Relaxed structures from a DFT study of Cu on Au's site at the 1/2⟨110⟩ 60° dislocation in Au (Fm-3m)

They can include metastable forms and reference structures, such as a clean host or a free molecule. Learned potentials proposed many of the starting structures, and made any amorphous part.

The defect in the dipole's cell (Au629Cu), relaxed in PBEsol with the first 426 atoms held:
630
Lattice="43.9403 0 -0.7218 1.2405 28.2963 0.7132 0 0 8.6613" pbc="T T T"
Au 20.598 1.246 -0.286
Au 27.482 3.318 -0.309
Au 32.586 3.256 -0.284
Au 22.343 3.484 -0.265
Au 42.462 10.467 -0.264
Au 44.093 12.923 -0.321
Au 37.706 3.279 -0.156
Au 29.203 5.614 -0.243
Au 34.266 5.583 -0.192
Au 24.117 5.735 -0.234
Au 30.933 7.942 -0.177
Au 25.957 8.037 -0.189
Au 40.888 8.031 -0.162
Au 41.219 1.049 -0.068
Au 39.33 5.637 -0.109
Au 35.922 7.942 -0.146
Au 42.842 3.41 -0.025
Au 19.93 20.302 0.224
Au 3.418 10.666 0.269
Au 1.867 8.208 0.388
Au 1.799 15.387 0.369
Au 20.11 27.293 0.397
Au 0.494 5.775 0.713
Au 44.384 24.811 0.692
Au 2.457 1.239 0.805
Au 4.097 3.591 0.917
Au 23.183 1.144 1.118
Au 7.662 1.351 1.085
Au 30.035 3.273 1.136
Au 18.012 1.334 1.193
Au 12.848 1.4 1.218
Au 35.143 3.259 1.212
Au 24.919 3.391 1.15
Au 19.751 3.582 1.217
Au 31.735 5.588 1.218
Au 26.666 5.664 1.198
Au 21.545 5.822 1.233
Au 5.761 5.899 1.224
Au 43.357 8.107 1.224
Au 40.011 10.398 1.245
Au 41.647 12.837 1.196
Au 43.294 15.285 1.17
Au 38.634 0.983 1.28
Au 9.334 3.659 1.262
Au 14.542 3.7 1.284
Au 36.798 5.597 1.295
Au 16.305 5.97 1.303
Au 33.429 7.931 1.283
Au 28.44 7.978 1.257
Au 38.409 7.977 1.301
Au 23.492 8.119 1.263
Au 18.646 8.322 1.307
Au 25.274 10.454 1.323
Au 43.805 1.14 1.448
Au 40.27 3.332 1.357
Au 41.872 5.698 1.374
Au 11.007 5.981 1.366
Au 9.122 8.33 1.445
Au 13.89 8.419 1.369
Au 20.42 10.669 1.357
Au 15.572 10.831 1.417
Au 22.11 13.006 1.426
Au 10.721 10.801 1.496
Au 12.356 13.234 1.533
Au 17.24 13.196 1.471
Au 18.917 15.545 1.533
Au 4.005 22.616 1.545
Au 2.067 27.171 1.468
Au 5.866 10.718 1.619
Au 7.485 13.149 1.627
Au 9.132 15.587 1.625
Au 14.023 15.634 1.564
Au 20.619 17.889 1.6
Au 10.79 18.008 1.618
Au 15.715 18.008 1.606
Au 7.477 20.34 1.625
Au 12.456 20.394 1.639
Au 9.081 22.722 1.625
Au 5.604 24.982 1.56
Au 7.237 27.334 1.633
Au 4.296 8.295 1.67
Au 4.246 15.476 1.737
Au 5.88 17.917 1.686
Au 2.531 20.204 1.712
Au 17.445 20.357 1.665
Au 14.144 22.739 1.703
Au 19.211 22.674 1.725
Au 10.732 25.063 1.705
Au 0.971 10.565 1.813
Au 2.598 13.026 1.765
Au 0.98 17.745 1.847
Au 20.953 24.951 1.775
Au 15.841 25.058 1.786
Au 22.688 27.201 1.808
Au 12.407 27.382 1.825
Au 17.54 27.356 1.858
Au 43.414 27.073 2.108
Au 1.488 3.501 2.22
Au 3.093 5.848 2.314
Au 5.052 1.319 2.366
Au 20.598 1.246 2.601
Au 10.262 1.38 2.627
Au 27.482 3.318 2.578
Au 32.586 3.256 2.603
Au 22.343 3.484 2.622
Au 6.723 3.623 2.591
Au 29.203 5.614 2.644
Au 42.462 10.467 2.623
Au 44.093 12.923 2.566
Au 44.024 20.101 2.555
Au 15.429 1.388 2.66
Au 37.706 3.279 2.731
Au 11.938 3.695 2.737
Au 17.148 3.66 2.698
Au 34.266 5.583 2.695
Au 24.117 5.735 2.653
Au 18.942 5.908 2.709
Au 30.933 7.942 2.711
Au 35.922 7.942 2.741
Au 25.957 8.037 2.698
Au 40.888 8.031 2.725
Au 21.054 8.219 2.725
Au 41.219 1.049 2.819
Au 39.33 5.637 2.779
Au 8.383 5.939 2.796
Au 13.651 5.997 2.784
Au 11.514 8.386 2.846
Au 16.263 8.397 2.781
Au 22.843 10.556 2.78
Au 17.998 10.77 2.828
Au 42.842 3.41 2.863
Au 13.146 10.839 2.897
Au 19.678 13.114 2.891
Au 14.798 13.238 2.943
Au 1.439 22.538 2.922
Au 3.031 24.902 2.941
Au 6.713 8.3 2.967
Au 8.297 10.752 2.992
Au 9.92 13.196 3.019
Au 11.576 15.624 3.033
Au 16.472 15.608 2.99
Au 18.173 17.963 3.049
Au 6.548 22.679 3.028
Au 4.653 27.264 2.984
Au 5.044 13.1 3.134
Au 6.69 15.538 3.118
Au 8.333 17.971 3.086
Au 13.252 18.023 3.052
Au 4.998 20.283 3.091
Au 19.93 20.302 3.111
Au 9.963 20.378 3.069
Au 14.952 20.387 3.098
Au 11.613 22.74 3.112
Au 8.168 25.039 3.072
Au 3.418 10.666 3.156
Au 3.428 17.845 3.199
Au 16.676 22.719 3.165
Au 18.393 25.019 3.232
Au 13.289 25.069 3.204
Au 9.827 27.364 3.191
Au 1.867 8.208 3.275
Au 1.799 15.387 3.256
Au 20.11 27.293 3.284
Au 14.975 27.384 3.3
Au 0.494 5.775 3.6
Au 44.384 24.811 3.579
Au 2.457 1.239 3.692
Au 4.097 3.591 3.804
Au 23.183 1.144 4.005
Au 7.662 1.351 3.972
Au 30.035 3.273 4.023
Au 24.919 3.391 4.037
Au 18.012 1.334 4.08
Au 12.848 1.4 4.105
Au 35.143 3.259 4.099
Au 19.751 3.582 4.104
Au 9.334 3.659 4.149
Au 31.735 5.588 4.105
Au 26.666 5.664 4.085
Au 21.545 5.822 4.12
Au 5.761 5.899 4.111
Au 28.44 7.978 4.144
Au 43.357 8.107 4.111
Au 40.011 10.398 4.132
Au 41.647 12.837 4.083
Au 43.294 15.285 4.057
Au 38.634 0.983 4.167
Au 40.27 3.332 4.244
Au 14.542 3.7 4.171
Au 36.798 5.597 4.182
Au 16.305 5.97 4.191
Au 33.429 7.931 4.17
Au 38.409 7.977 4.188
Au 23.492 8.119 4.15
Au 18.646 8.322 4.194
Au 25.274 10.454 4.21
Au 20.42 10.669 4.245
Au 43.805 1.14 4.335
Au 41.872 5.698 4.261
Au 11.007 5.981 4.253
Au 9.122 8.33 4.332
Au 13.89 8.419 4.257
Au 15.572 10.831 4.304
Au 22.11 13.006 4.313
Au 10.721 10.801 4.383
Au 12.356 13.234 4.42
Au 17.24 13.196 4.358
Au 18.917 15.545 4.42
Au 4.005 22.616 4.433
Au 5.604 24.982 4.447
Au 2.067 27.171 4.355
Au 5.866 10.718 4.506
Au 7.485 13.149 4.514
Au 9.132 15.587 4.512
Au 14.023 15.634 4.451
Au 20.619 17.889 4.487
Au 10.79 18.008 4.505
Au 15.715 18.008 4.493
Au 7.477 20.34 4.512
Au 12.456 20.394 4.526
Au 9.081 22.722 4.512
Au 7.237 27.334 4.52
Au 4.296 8.295 4.557
Au 4.246 15.476 4.624
Au 5.88 17.917 4.573
Au 2.531 20.204 4.599
Au 17.445 20.357 4.552
Au 14.144 22.739 4.59
Au 19.211 22.674 4.612
Au 10.732 25.063 4.592
Au 0.971 10.565 4.7
Au 2.598 13.026 4.652
Au 0.98 17.745 4.734
Au 20.953 24.951 4.662
Au 15.841 25.058 4.673
Au 22.688 27.201 4.695
Au 12.407 27.382 4.712
Au 17.54 27.356 4.746
Au 43.414 27.073 4.996
Au 1.488 3.501 5.107
Au 3.093 5.848 5.201
Au 5.052 1.319 5.253
Au 44.024 20.101 5.442
Au 20.598 1.246 5.488
Au 10.262 1.38 5.514
Au 15.429 1.388 5.547
Au 27.482 3.318 5.465
Au 32.586 3.256 5.49
Au 22.343 3.484 5.51
Au 6.723 3.623 5.478
Au 29.203 5.614 5.531
Au 24.117 5.735 5.54
Au 42.462 10.467 5.51
Au 44.093 12.923 5.453
Au 37.706 3.279 5.618
Au 11.938 3.695 5.624
Au 17.148 3.66 5.586
Au 34.266 5.583 5.582
Au 18.942 5.908 5.596
Au 30.933 7.942 5.598
Au 35.922 7.942 5.628
Au 25.957 8.037 5.586
Au 40.888 8.031 5.612
Au 21.054 8.219 5.612
Au 41.219 1.049 5.706
Au 39.33 5.637 5.666
Au 8.383 5.94 5.683
Au 13.651 5.997 5.671
Au 11.514 8.386 5.733
Au 16.263 8.397 5.668
Au 22.843 10.556 5.667
Au 17.998 10.77 5.715
Au 42.842 3.41 5.75
Au 13.145 10.839 5.784
Au 19.678 13.114 5.778
Au 14.798 13.238 5.83
Au 1.439 22.538 5.809
Au 3.031 24.902 5.828
Au 6.713 8.3 5.855
Au 8.297 10.752 5.879
Au 9.92 13.196 5.906
Au 11.576 15.624 5.92
Au 16.472 15.608 5.877
Au 13.252 18.023 5.939
Au 18.173 17.963 5.936
Au 6.548 22.679 5.916
Au 4.653 27.264 5.871
Au 3.418 10.666 6.043
Au 5.044 13.1 6.021
Au 6.69 15.538 6.005
Au 8.333 17.971 5.973
Au 4.998 20.283 5.978
Au 19.93 20.302 5.998
Au 9.963 20.378 5.956
Au 14.952 20.387 5.985
Au 11.613 22.74 5.999
Au 8.168 25.039 5.959
Au 1.799 15.387 6.143
Au 3.428 17.845 6.086
Au 16.676 22.719 6.052
Au 18.393 25.019 6.119
Au 13.289 25.069 6.091
Au 9.827 27.364 6.078
Au 1.867 8.208 6.162
Au 20.11 27.293 6.171
Au 14.975 27.384 6.187
Au 0.494 5.775 6.487
Au 44.384 24.811 6.466
Au 2.457 1.239 6.579
Au 4.097 3.591 6.692
Au 23.183 1.144 6.893
Au 7.662 1.351 6.859
Au 30.035 3.273 6.91
Au 24.919 3.391 6.925
Au 43.294 15.285 6.944
Au 18.012 1.334 6.968
Au 12.848 1.4 6.992
Au 35.143 3.259 6.987
Au 19.751 3.582 6.991
Au 9.334 3.659 7.037
Au 31.735 5.588 6.992
Au 26.666 5.664 6.973
Au 21.545 5.822 7.007
Au 5.761 5.899 6.998
Au 28.44 7.978 7.031
Au 23.492 8.119 7.038
Au 43.357 8.107 6.999
Au 40.011 10.398 7.019
Au 41.647 12.837 6.971
Au 38.634 0.983 7.053
Au 40.27 3.332 7.131
Au 14.542 3.7 7.058
Au 36.798 5.597 7.069
Au 41.872 5.698 7.149
Au 11.007 5.981 7.14
Au 16.305 5.97 7.078
Au 33.429 7.931 7.057
Au 38.409 7.977 7.075
Au 18.646 8.322 7.081
Au 13.89 8.419 7.144
Au 25.274 10.454 7.098
Au 20.42 10.669 7.131
Au 43.805 1.14 7.223
Au 9.122 8.33 7.219
Au 15.572 10.831 7.191
Au 22.11 13.006 7.2
Au 17.24 13.196 7.245
Au 2.067 27.171 7.242
Au 10.721 10.801 7.27
Au 12.356 13.234 7.307
Au 18.917 15.545 7.307
Au 14.023 15.634 7.338
Au 4.005 22.616 7.32
Au 5.604 24.982 7.334
Au 4.296 8.295 7.444
Au 5.866 10.718 7.393
Au 7.485 13.149 7.402
Au 9.132 15.587 7.399
Au 20.619 17.889 7.374
Au 10.79 18.008 7.392
Au 15.715 18.008 7.38
Au 7.477 20.34 7.399
Au 12.456 20.394 7.413
Au 17.445 20.357 7.439
Au 9.081 22.722 7.399
Au 7.237 27.334 7.407
Au 2.598 13.026 7.539
Au 4.246 15.476 7.511
Au 5.88 17.917 7.461
Au 2.531 20.204 7.486
Au 14.144 22.739 7.477
Au 19.211 22.674 7.499
Au 20.953 24.951 7.549
Au 10.732 25.063 7.479
Au 0.971 10.565 7.586
Au 0.98 17.745 7.621
Au 15.841 25.058 7.56
Au 22.688 27.201 7.582
Au 12.407 27.382 7.599
Au 17.54 27.356 7.633
Au 43.414 27.073 7.883
Au 1.488 3.502 7.994
Au 5.052 1.319 8.14
Au 3.093 5.848 8.088
Au 44.024 20.101 8.33
Au 10.262 1.38 8.401
Au 15.429 1.388 8.434
Au 6.723 3.623 8.365
Au 11.938 3.695 8.511
Au 17.148 3.66 8.472
Au 18.942 5.908 8.483
Au 21.054 8.219 8.499
Au 8.383 5.939 8.569
Au 13.651 5.997 8.558
Au 11.514 8.386 8.62
Au 16.263 8.397 8.555
Au 22.843 10.556 8.554
Au 17.998 10.77 8.602
Au 6.713 8.3 8.741
Au 13.146 10.839 8.671
Au 19.678 13.114 8.665
Au 14.798 13.238 8.717
Au 1.439 22.538 8.695
Au 3.031 24.902 8.715
Au 8.297 10.752 8.766
Au 9.92 13.196 8.793
Au 11.576 15.624 8.807
Au 16.472 15.608 8.764
Au 13.252 18.023 8.826
Au 18.173 17.963 8.823
Au 9.963 20.378 8.843
Au 6.548 22.679 8.802
Au 8.168 25.039 8.846
Au 4.653 27.264 8.757
Au 5.044 13.1 8.908
Au 6.69 15.538 8.892
Au 8.333 17.971 8.86
Au 4.998 20.283 8.865
Au 14.952 20.387 8.872
Au 11.613 22.74 8.886
Au 16.676 22.719 8.939
Au 3.428 17.845 8.973
Au 18.393 25.019 9.006
Au 13.289 25.069 8.977
Au 9.827 27.364 8.965
Au 14.975 27.384 9.074
Au 30.898 0.94 -0.379
Au 25.766 1.047 -0.36
Au 36.042 0.954 -0.276
Au 37.557 10.348 -0.156
Au 39.202 12.78 -0.185
Au 40.847 15.216 -0.199
Au 42.471 17.648 -0.218
Au 32.637 10.308 -0.126
Au 27.72 10.378 -0.125
Au 29.422 12.737 -0.064
Au 34.315 12.706 -0.103
Au 35.972 15.129 -0.087
Au 37.594 17.571 -0.059
Au 24.542 12.896 -0.035
Au 31.097 15.117 -0.017
Au 26.218 15.237 0.037
Au 32.747 17.536 0.012
Au 34.309 19.954 0.04
Au 39.165 20.021 -0.03
Au 21.355 15.453 0.075
Au 27.907 17.585 0.099
Au 23.056 17.793 0.146
Au 29.717 19.952 0.098
Au 32.205 22.238 0.092
Au 37.488 22.381 0.129
Au 24.862 20.13 0.198
Au 26.92 22.435 0.216
Au 33.912 24.607 0.183
Au 28.721 24.675 0.224
Au 21.757 22.604 0.272
Au 39.145 24.697 0.325
Au 23.527 24.86 0.304
Au 30.448 26.931 0.261
Au 35.599 26.934 0.292
Au 25.274 27.099 0.325
Au 40.816 26.998 0.546
Au 42.773 22.468 0.584
Au 33.463 0.938 1.094
Au 28.336 0.974 1.065
Au 30.175 10.327 1.317
Au 35.099 10.316 1.308
Au 36.759 12.735 1.306
Au 38.406 15.171 1.306
Au 40.023 17.602 1.318
Au 41.589 20.023 1.273
Au 31.868 12.703 1.362
Au 26.977 12.799 1.393
Au 33.534 15.103 1.394
Au 35.165 17.534 1.428
Au 28.653 15.146 1.456
Au 23.787 15.345 1.501
Au 30.322 17.502 1.511
Au 32.015 19.88 1.539
Au 36.742 19.991 1.477
Au 25.482 17.684 1.569
Au 27.287 20.026 1.605
Au 34.857 22.332 1.553
Au 29.55 22.352 1.615
Au 31.33 24.598 1.625
Au 22.407 20.223 1.66
Au 40.106 22.417 1.688
Au 24.323 22.519 1.693
Au 36.526 24.656 1.659
Au 26.117 24.761 1.71
Au 33.017 26.915 1.701
Au 27.863 27.002 1.731
Au 38.202 26.965 1.83
Au 41.77 24.725 1.99
Au 30.897 0.939 2.508
Au 25.765 1.047 2.527
Au 36.042 0.954 2.611
Au 37.557 10.348 2.731
Au 39.202 12.779 2.702
Au 40.847 15.215 2.688
Au 42.471 17.648 2.669
Au 32.637 10.307 2.76
Au 27.719 10.377 2.762
Au 29.42 12.729 2.824
Au 34.315 12.702 2.784
Au 35.969 15.13 2.798
Au 37.588 17.574 2.827
Au 24.541 12.896 2.852
Au 31.094 15.091 2.875
Au 26.218 15.236 2.924
Au 32.749 17.475 2.919
Au 39.162 20.021 2.857
Au 21.355 15.453 2.962
Au 27.9 17.58 2.987
Au 23.057 17.794 3.033
Au 29.656 19.934 3.022
Au 34.374 19.931 2.969
Au 32.207 22.304 3.015
Au 37.484 22.375 3.015
Au 24.863 20.128 3.087
Au 26.917 22.428 3.102
Au 33.92 24.614 3.067
Au 28.723 24.669 3.109
Au 21.757 22.604 3.159
Au 39.142 24.694 3.212
Au 23.526 24.86 3.19
Au 30.447 26.928 3.15
Au 35.6 26.935 3.179
Au 25.273 27.098 3.212
Au 40.816 26.997 3.433
Au 42.773 22.467 3.471
Au 33.462 0.938 3.981
Au 28.337 0.974 3.952
Au 30.175 10.326 4.206
Au 35.099 10.315 4.196
Au 36.758 12.735 4.192
Au 38.405 15.171 4.191
Au 40.022 17.603 4.202
Au 41.588 20.023 4.16
Au 31.868 12.697 4.253
Au 26.977 12.8 4.281
Au 28.653 15.147 4.347
Au 33.535 15.093 4.288
Au 35.167 17.526 4.326
Au 23.788 15.345 4.388
Au 30.322 17.502 4.4
Au 36.747 19.991 4.386
Au 34.858 22.333 4.44
Au 25.485 17.686 4.459
Au 32.013 19.881 4.451
Au 27.292 20.029 4.512
Au 22.407 20.223 4.548
Au 29.547 22.355 4.501
Au 31.332 24.591 4.528
Au 36.526 24.656 4.547
Au 40.108 22.417 4.574
Au 24.324 22.52 4.58
Au 26.118 24.762 4.595
Au 33.016 26.914 4.588
Au 27.864 27.003 4.616
Au 38.201 26.965 4.717
Au 41.771 24.725 4.877
Au 30.898 0.939 5.396
Au 25.765 1.047 5.414
Au 36.042 0.954 5.497
Au 32.637 10.306 5.648
Au 37.557 10.348 5.618
Au 27.72 10.378 5.65
Au 39.201 12.78 5.589
Au 40.847 15.216 5.574
Au 42.471 17.648 5.555
Au 29.421 12.734 5.712
Au 34.315 12.703 5.673
Au 24.542 12.896 5.739
Au 35.972 15.127 5.686
Au 37.595 17.57 5.713
Au 39.166 20.021 5.745
Au 31.097 15.109 5.766
Au 26.22 15.239 5.812
Au 21.355 15.454 5.849
Au 32.748 17.519 5.823
Au 27.911 17.589 5.878
Au 23.057 17.794 5.92
Au 29.723 19.959 5.944
Au 34.317 19.954 5.895
Au 32.205 22.234 5.937
Au 37.489 22.38 5.901
Au 24.864 20.13 5.973
Au 26.92 22.436 5.991
Au 21.757 22.604 6.046
Au 33.911 24.607 5.951
Au 28.722 24.677 5.994
Au 30.45 26.929 6.036
Au 39.145 24.696 6.099
Au 23.527 24.86 6.077
Au 35.598 26.934 6.065
Au 25.274 27.099 6.099
Au 40.816 26.998 6.32
Au 42.773 22.467 6.358
Au 28.338 0.973 6.838
Au 33.464 0.938 6.869
Au 41.589 20.023 7.048
Au 30.175 10.329 7.093
Au 35.099 10.316 7.083
Au 31.869 12.704 7.139
Au 36.759 12.735 7.08
Au 38.407 15.17 7.08
Au 40.024 17.602 7.091
Au 26.978 12.801 7.168
Au 33.535 15.106 7.173
Au 28.657 15.159 7.232
Au 35.178 17.527 7.206
Au 23.787 15.345 7.275
Au 30.343 17.547 7.286
Au 25.484 17.685 7.345
Cu 32.017 19.863 7.323
Au 36.745 19.993 7.263
Au 34.871 22.354 7.328
Au 27.293 20.029 7.389
Au 22.408 20.223 7.434
Au 29.552 22.375 7.389
Au 31.343 24.597 7.407
Au 36.531 24.663 7.433
Au 40.109 22.418 7.462
Au 24.324 22.521 7.467
Au 26.117 24.764 7.484
Au 33.021 26.915 7.475
Au 27.864 27.004 7.504
Au 38.202 26.967 7.604
Au 41.771 24.726 7.764
